Simulation summary

According to r2SCAN with semicore states, an O atom (bonded to 1 In, 2 Ga and 1 Zn at 1.88 to 2.14 Å) in InGaZnO4 with an amorphous structure (pristine structure from quench run 8) (remark: such values missed their lab check; a learned potential made the glass) has a ¹⁷O quadrupole coupling constant (C_Q) of -2.00 MHz.